DFT results

Q: What does HSE06 give for C substituting for Al paired with N substituting for O in alpha-Al2O3 in R-3c (charge +1, spin 1/2, about C1 symmetry, nucleus: O with 4 Al at 1.83 to 1.97 Å, 2.66 Å from the atom with the most spin) (remark: this charge is never the stable one)?
A: The N_p↑ − N_p↓ in the atom's PAW sphere is 0.024 electrons.

Task: estimate the HSE06 result for C substituting for Si paired with N substituting for O in low quartz (O2Si) (charge 0, spin 1/2, about C1 symmetry, nucleus: N with 1 C at 1.43 Å and 1 Si at 1.74 Å, part of the defect and with the most spin).
Answer: N_p↑ − N_p↓ in the atom's PAW sphere 0.558 electrons

Q: What does HSE06 give for interstitial N in m-HfO2 (charge 0, spin 1/2, about C1 symmetry, nucleus: O with 3 Hf at 2.04 to 2.16 Å, 2.5 Å from the atom with the most spin)?
A: The N_p↑ − N_p↓ in the atom's PAW sphere is 0.044 electrons.

Task: estimate the HSE06 result for P substituting for Si paired with a N vacancy in beta-N4Si3 (charge -3, spin 1/2, on the N site with 3 Si at a mean 1.74 Å, about Cs symmetry, nucleus: N with 2 Si at 1.62 to 1.63 Å, 2.75 Å from the atom with the most spin) (remark: its atoms moved far from the named sites).
Answer: N_p↑ − N_p↓ in the atom's PAW sphere 0.078 electrons

Q: What does HSE06 give for a Ti vacancy in anatase O2Ti in I41/amd (charge -3, spin 1/2, about C2v symmetry, nucleus: Ti with 6 O at 1.80 to 2.16 Å, 1.98 Å from the atom with the most spin, mean of 2 alike) (remark: this charge is never the stable one)?
A: The N_p↑ − N_p↓ in the atom's PAW sphere is -0.003 electrons and the integrated d spin density inside the atomic PAW sphere is -0.026 electrons.

Task: estimate the HSE06 result for Mg on Ga's site in beta-Ga2O3 in C2/m (charge 0, spin 1/2, on the Ga site with 6 O at a mean 2.00 Å, about C1 symmetry, nucleus: O with 2 Ga at 1.81 to 1.82 Å and 1 Mg at 1.98 Å, 2.86 Å from the atom with the most spin).
Answer: N_p↑ − N_p↓ in the atom's PAW sphere 0.029 electrons

Task: estimate the HSE06 result for Ti on In's site next to a vacancy of In in bixbyite In2O3 in Ia-3 (charge -1, spin 1/2, on the In site with 6 O at a mean 2.18 Å and the In site with 6 O at a mean 2.19 Å, about C1 symmetry, nucleus: O with 3 In at 2.11 to 2.12 Å, 3.04 Å from the atom with the most spin) (remark: this charge is never the stable one).
Answer: N_p↑ − N_p↓ in the atom's PAW sphere 0.032 electrons

Q: What does HSE06 give for Ge substituting for Hf in HfO4Zr in Pc (polar orthorhombic phase, Hf and Zr in alternate (001) planes, charge +1, spin 1/2, about C1 symmetry, nucleus: O with 2 Hf at 2.01 to 2.24 Å and 1 Zr at 2.15 Å, 2.76 Å from the atom with the most spin)?
A: The N_p↑ − N_p↓ in the atom's PAW sphere is 0.038 electrons.

Q: What does HSE06 give for Ni substituting for Ga in GaN (charge -1, spin 1, about C1 symmetry, nucleus: N with 3 Ga at 1.91 Å and 1 Ni at 2.02 Å, 2.02 Å from the atom with the most spin)?
A: The N_p↑ − N_p↓ in the atom's PAW sphere is 0.039 electrons.

Q: What does HSE06 give for Li substituting for Zn in GaInO4Zn in P2/m (Ga and Zn ordered in rows, charge +1, spin 1, about C1 symmetry, nucleus: O with 1 Ga at 1.91 Å, 1 Li at 1.97 Å and 1 Zn at 2.03 Å, with the most spin, mean of 2 alike)?
A: The N_p↑ − N_p↓ in the atom's PAW sphere is 0.664 electrons.